Q: What does collision-limit rate theory on PBE0-D3(BJ)//ωB97X-D3(BJ) give for the gas-phase protolysis Rh(hfac)(CO)2 + (CH3)3CNH2 → Rh((CH3)3CNH)(CO)2 + Hhfac (Hhfac: hexafluoroacetylacetone (enol), hfac: hexafluoroacetylacetonate) (remark: the same calculation in ωB97M-V missed its lab check on rates; no saddle was found, and the real rate may be far lower)?
A: The base-10 logarithm of an upper limit to the limiting high-pressure rate constant k$_{∞}$ in cm³ molecule⁻¹ s⁻¹ at 100 °C is -28.2, the base-10 logarithm of an upper limit to the limiting high-pressure rate constant k$_{∞}$ in cm³ molecule⁻¹ s⁻¹ at 200 °C is -24.0, the base-10 logarithm of an upper limit to the limiting high-pressure rate constant k$_{∞}$ in cm³ molecule⁻¹ s⁻¹ at 300 °C is -21.2 and the base-10 logarithm of an upper limit to the limiting high-pressure rate constant k$_{∞}$ in cm³ molecule⁻¹ s⁻¹ at 400 °C is -19.3.

Q: What does LAK on r2SCAN geometries give for bulk InAs (F-43m) in which Ca substitutes for 6.25% of the In (N_Ca = 1.1×10²¹ cm⁻³) (periodically arranged neutral impurities, cell dimensions from r2SCAN+rVV10 for the undoped crystal, no spin-orbit interaction) (remark: not checked against measurements)?
A: The root-mean-square matrix element for hole scattering by dopants, multiplied by the cell volume, at wavevector transfer 0.73 Å⁻¹ and 0.26 eV from the band edge is 33 eV Å³.